DFT results

compound  case  functional  remark  harmonic wavenumber of the band's lowest mode [cm-1]  harmonic wavenumber of the band's highest mode [cm-1]
a-SiO2 with 4.1 surface OH sites per nm²  band of the Si-O stretch of OH bonded to Si (mixed with the Si-O stretch of O bonded to Hf and Si; 2 modes per cell) at the reacting site after the step O-H* + O-Hf(C5H5)(NMe2)2* → (O)2Hf(C5H5)(NMe2)* + HNMe2 (earlier: HfCp(NMe2)3 binds at O-H and loses NMe2 as HNMe2), in-plane cell area of 1.5 nm²  r2SCAN+rVV10  such values missed their lab check in r2SCAN+rVV10; one small patch, and a learned potential made the glass; the product may have lower forms  965  987